Calculated properties

- KRhSe2 (No. 160): SevenNet-l3i5 (machine-learned potential) Hill-averaged shear modulus GH 23.38 GPa, Hill-averaged Young's modulus 61.26 GPa, elastic modulus C11 96.27 GPa, elastic modulus C12 41.83 GPa, elastic modulus C13 34.52 GPa, elastic modulus C33 74.81 GPa
- BaPtPdIn2(100) surface (No. 129), 7.1-Å-thick slab: HSE06 hybrid DFT (remark: doubtful: the cells may differ in a second way, such as a distortion that only some of them made, so their differences needn't come from the stated change) work function φ 3.51 eV
- Cu2SnBr6, isolated sheet: r2SCAN meta-GGA IP 5.98 eV
- AlTiTaO6(100) surface (No. 102), 4.6-Å-thick slab: AM05 E_vac − E_CBM 4.47 eV